dielectric-dependent range-separated hybrid r2SCAN predicts that In adatom on a freestanding h-BN monolayer (remark: the conduction band edge is a weakly bound state; such values missed their lab check) has a (0/+) level's depth below the conduction band minimum of 4.14 eV.

DFT (r2SCAN) gives Zr diffusing by the vacancy mechanism in intermetallic TiAl3 (I4/mmm, no. 139) (on Al's site, paired with a vacancy of Al) (remark: not checked against measurements; an upper bound; activation energies built on it missed their lab check) an activation energy for migration within the (001) plane of 1.86 eV, an upper bound on the 3D migration barrier of 2.63 eV and a peak energy of the highest impurity–vacancy exchange step, measured from the most strongly bound impurity–vacancy pair of 1.27 eV.

DFT (r2SCAN) predicts that a Ga atom (neighbours O at 1.87, 1.91, 1.93 and 2.31 Å; H at 1.56 Å; nearest metal Ga at 2.97 Å; 1.56 Å from the defect) at interstitial H (charge -1; as H on metal; nearest metals Ga at 1.6 Å, In at 2.5 Å, In at 2.7 Å, Ga at 3.2 Å and Ga at 3.3 Å) in amorphous InGaZnO_x (In/Ga/Zn molar ratio 3/2/1) (remark: not checked against measurements; a learned potential made the glass; usually not the lowest form at this charge; includes a lasting rearrangement of the glass; without the cell's charged background, about 0.2 eV higher per unit of positive charge; with the core hole its sign may differ) has an initial-state chemical shift of the Ga 1s binding energy from its mean in the defect-free film of 0.00 eV and an initial-state Ga 1s core-level binding energy shift relative to the same atom in the defect-free structure of -0.35 eV.

PBEsol + Landauer transport gives Sn substituting for Al at the Σ3 (112)[1-10] symmetric tilt grain boundary in CsCl-type RuAl (1.15 solute atoms per nm²) (remark: the same calculation in r2SCAN missed its lab check on pure metals' clean boundaries; may not be converged) a RA_doped − RA_clean of -0.014 fΩ m², a RA of 0.609 fΩ m², a mean electron reflectance of 45.4 % and a ballistic Landauer conductance per unit area of 0.7461 ×10¹⁵ S/m².

BEEF-vdW on rescaled rev-vdW-DF2 geometries predicts that F_Ta in ε-TaN(10-11) (N termination, site depth 0.9 Å) (F relaxes off the site) (remark: the same calculation in rev-vdW-DF2 missed its lab check on pure metals; metastable, as the impurity lies over 1 eV lower away from the site) has a F-for-Ta substitutional energy with μ(F) = E(HF, gas) − ½E(H2, gas) and μ(Ta) = E(solid Ta) per atom of 1.29 eV and a segregation energy relative to the equivalent site 3.3 Å below the surface (negative if this site is favored) of -2.89 eV.

r2SCAN + Boltzmann transport with a constant mean free path predicts that CaAuBi (P63mc) (r2SCAN structure) (remark: this method missed its lab check; without dispersion, so weakly bound layers or chains may lie too far apart; its Fermi surface is small, so slight doping could change this greatly; the mean Hall coefficient's sign depends on the scattering that is assumed; the bands' parts of the mean Hall coefficient nearly cancel, so unequal scattering could change even its sign; so anisotropic that a polycrystal's value can lie far from the mean) has a normal Hall coefficient at 295 K (low field along a, negative for n-type conduction) of 44.1 ×10⁻¹⁰ m³/C, an ordinary weak-field Hall coefficient at 295 K with the field along the c axis (negative for electron-like carriers) of -58.6 ×10⁻¹⁰ m³/C and an orientation-averaged normal Hall coefficient at 295 K (low field, negative for n-type conduction) of 9.88 ×10⁻¹⁰ m³/C.

DD-PBE0 + transition-state theory with r2SCAN prefactors predicts that oxygen vacancy in low-density amorphous InGaZnO4 (4.75 g/cm³) (168-atom sample no. 5) (remark: a learned potential made the glass; not checked against measurements; corrected for the glass's own relaxation) has a log10 defect diffusivity (cm²/s), 100 °C, EF at conduction band minimum, trapping at q = 0 of -42.6, a log10 defect diffusivity (cm²/s), 200 °C, EF at conduction band minimum, trapping at q = 0 of -33.8, a log10 defect diffusivity (cm²/s), 300 °C, EF at conduction band minimum, trapping at q = 0 of -28.0 and a log10 defect diffusivity (cm²/s), 400 °C, EF at conduction band minimum, trapping at q = 0 of -24.0.

DLPNO-CCSD(T)/CBS//B3LYP-D4 plus ωB97M-V/SMD solvation predicts that the aqueous-phase reaction between CH3C(O)OOH and GeH(SiH3)3 forming CH3COOH and Ge(OH)(SiH3)3 (undissociated molecules at 1 mol/L in pure water, no explicit solvent) (remark: checked against only a few measurements) has a ΔG at 25 °C of -349.4 kJ/mol.

r2SCAN+rVV10 gives rock salt GaN with Mg on 4.17% of the cation sites and Si on 4.17% of the cation sites (stress-free, one quasi-random Ga44Mg2Si2N48 cell) (remark: this method missed its lab check) an energy difference from the wurtzite phase, E − E_wurtzite of 842.1 meV per formula unit.

r2SCAN ΔSCF on r2SCAN+rVV10 geometries gives a C atom (in C6H18HfN3; bonded to 3 H and N; one of 6 alike) of the adsorbed product of the step N-H* + Hf(NMe2)4 → N-Hf(NMe2)3* + HNMe2 on β-Si3N4(10-10) surface with 4.5 NH2 and 4.5 NH groups per nm² (coverage 0.76 per nm²) (remark: not checked against measurements; the product may have lower forms) a C 1s core-electron binding energy shift (ΔCEBE) relative to C coordinated by 3 H and one N in the free TDMAH molecule of -1.53 eV, an initial-state contribution to the C 1s core-level shift relative to C bonded to 3 H and N in gas-phase Hf(NMe2)4 of -0.53 eV and an electronic relaxation contribution to the carbon 1s core-electron binding energy shift relative to C bound to 3 H and N in gas-phase Hf[N(CH3)2]4 of -1.00 eV.

r2SCAN+rVV10 gives a free-standing (100) film of 8 cation layers cut from tetragonal (P42/nmc) ZrO2 (indexed on a 3.6 × 3.6 × 5.2 Å cell, bare) (remark: not checked against measurements; the film left that phase as it relaxed, and what it became depends on the search) a surface excess energy per unit area relative to the parent crystal, averaged over both sides of 1.582 J/m^2, a relative energy with the bulk monoclinic (P21/c) phase set to zero of 522.7 meV per cation and a magnitude of the vacuum potential step across the slab of 0.00 eV.

ωB97M-V//ωB97X-D3(BJ) gives the gas-phase ion-pair formation e⁻ + GaMe(NH2) → GaMe⁺ + NH2⁻ + e⁻ (remark: not checked against measurements) a thermochemical threshold Eth(0 K) of 9.20 eV.

r2SCAN+rVV10 predicts that the reaction O-[C3H9Si]* + MoOF4 → O-MoOF3* + [C3H9Si]F at a full inhibitor layer of (dimethylamino)trimethylsilane (bound by SiMe3(NMe2) + H* → SiC3H9* + C2H7N; 2.8 per nm²) on amorphous SiO2 with 4.1 OH/nm² (1.45 nm² cell) (remark: not checked against measurements; an unconfirmed saddle; one patch of a glass that a learned potential made; the slab has a lower form) has a transition-state energy relative to the separated reactants of 0.55 eV and an activation barrier from the adsorbed state of 1.06 eV.

hybrid DFT (HSE06) predicts that Fe on the Al site (FeAl) in ordered Sc0.125Al0.875N (Cm, no. 8) (an ordered alloy, on the 2a site with 4 N neighbours at a mean 1.91 Å) has a nearest-neighbour Fe–N distance, charge state +2 of 1.80 angstrom, a magnitude of the Fe displacement from its lattice site for defect charge +2 of 0.04 angstrom, a nearest-neighbour Fe–N distance, charge state +1 of 1.84 angstrom, a magnitude of the Fe displacement from its lattice site for defect charge +1 of 0.02 angstrom, a nearest-neighbour Fe–N distance, charge state 0 of 1.93 angstrom and a magnitude of the Fe displacement from its lattice site for defect charge 0 of 0.01 angstrom.

HSE06 (relaxed in HSE06) predicts that the F-for-O substitution in amorphous In-Ga oxide with 1 In to every 2 Ga (at an O site originally bonded to Ga at 1.86 Å, Ga at 1.87 Å, Ga at 2.06 Å) (remark: a learned potential made the glass; not checked against measurements; one site in one model) has a reaction energy Er for occupying the vacant O site from ½F2 (charge state going from 0 to +1, electron chemical potential at the CBM, negative if downhill) of -4.49 eV and a reaction energy Er for occupying the vacant O site from ½F2 (charge state going from +2 to +1, electron chemical potential at the CBM, negative if downhill) of -4.23 eV.

r2SCAN ΔSCF on r2SCAN+rVV10 geometries gives a C atom (in C5H7O2; bonded to 3 H and C; one of 2 alike) of reacted acetylacetone (enol) (split into C5H7O2 (on Hf) and H (on O)) on pristine (001) facet of m-HfO2 (coverage 0.95 per nm²) (remark: its lab check passed, but had no case like this; the surface is metastable, as it has a lower form; other products may be lower) a binding energy Eb of the carbon 1s level with respect to the vacuum level of the surface without adsorbates (calibrated to one measured line) of 290.96 eV.